K2LiAlH6 (P-3m1) by r²SCAN => relative mass loss Δm/m$_0$ for the first H$_2$ release step 3.13 %